With r2SCAN, we obtain for intermetallic SrHg<sub>2</sub>In<sub>2</sub> (space group I4/mmm) a spectral width of the hyperbolic regime of 0.00 eV and an average imaginary part of the interband relative permittivity (800–2500 nm) of 23.
Calculations on AuGeTe4 (space group C2/m) with r²SCAN+rVV10 yield a spectral width of the hyperbolic regime of 0.00 eV and an average imaginary part of the interband relative permittivity (800–2500 nm) of 65.
Calculations on BaGa4Ge3 (space group P4/mmm) with r2SCAN yield a spectral width of the hyperbolic regime of 0.00 eV and an average imaginary part of the interband relative permittivity (800–2500 nm) of 34.
With r2SCAN, we obtain for intermetallic Mg<sub>2</sub>IrIn (space group P4/mmm) a spectral width of the hyperbolic regime of 0.00 eV and an average imaginary part of the interband relative permittivity (800–2500 nm) of 39.
With r2SCAN, we obtain for intermetallic BaAgZnIn<sub>2</sub> (space group Imm2) a spectral width of the hyperbolic regime of 0.00 eV and an average imaginary part of the interband relative permittivity (800–2500 nm) of 30.
With r2SCAN, we obtain for intermetallic Mo<sub>2</sub>Rh<sub>6</sub>Pt (space group C2/m) a spectral width of the hyperbolic regime of 0.00 eV and an average imaginary part of the interband relative permittivity (800–2500 nm) of 99.
With r2SCAN, we obtain for In (space group Cmce) a spectral width of the hyperbolic regime of 0.00 eV and an average imaginary part of the interband relative permittivity (800–2500 nm) of 41.
Calculations on intermetallic Sr<sub>4</sub>Mg<sub>3</sub>Ga (space group P4/mmm) with r2SCAN yield a spectral width of the hyperbolic regime of 0.00 eV and an average imaginary part of the interband relative permittivity (800–2500 nm) of 23.
With r2SCAN, we obtain for Lu2CTe (space group P63/mmc) a spectral width of the hyperbolic regime of 0.03 eV and an average imaginary part of the interband relative permittivity (800–2500 nm) of 4.4.
With r2SCAN, we obtain for intermetallic PtInGa (space group P-62m) a spectral width of the hyperbolic regime of 0.00 eV and an average imaginary part of the interband relative permittivity (800–2500 nm) of 63.
Calculations on intermetallic MgPd<sub>4</sub>In<sub>3</sub> (space group I4/mmm) with r2SCAN yield a spectral width of the hyperbolic regime of 0.00 eV and an average imaginary part of the interband relative permittivity (800–2500 nm) of 5.7.
Calculations on intermetallic Ta<sub>3</sub>W<sub>2</sub>Mo (space group P4/mmm) with r2SCAN yield a spectral width of the hyperbolic regime of 0.00 eV and an average imaginary part of the interband relative permittivity (800–2500 nm) of 25.
With r²SCAN+rVV10, we obtain for ordered BiAs<sub>0.5</sub>P<sub>0.5</sub> (space group R3m) a spectral width of the hyperbolic regime of 0.00 eV and an average imaginary part of the interband relative permittivity (800–2500 nm) of 10.
With r2SCAN, we obtain for intermetallic Y<sub>3</sub>Mg<sub>3</sub>Ir<sub>2</sub>Ag (space group P-62m) a spectral width of the hyperbolic regime of 0.00 eV and an average imaginary part of the interband relative permittivity (800–2500 nm) of 43.
With r2SCAN, we obtain for intermetallic YbCuGa<sub>3</sub> (space group C2/m) a spectral width of the hyperbolic regime of 0.00 eV and an average imaginary part of the interband relative permittivity (800–2500 nm) of 45.
Calculations on intermetallic Li<sub>2</sub>PtGa<sub>2</sub> (space group R-3m) with r2SCAN yield a spectral width of the hyperbolic regime of 0.00 eV and an average imaginary part of the interband relative permittivity (800–2500 nm) of 16.